First-principles data

* ZrCoGa2Al3 in Cmmm, slab: large: DFT (r2SCAN) (remark: +0.44 eV on another face) E_ads(H) − E_ads(N) (r2SCAN) 1.65 eV